DFT results

Calculations on B_Ga–O_As in zinc blende GaAs (Cs geometry, charge q = -1) with HSE06 at r2SCAN's lattice yield a defect bond length d_O-B from a single-k-point calculation in the 64-site supercell of 1.306 Å.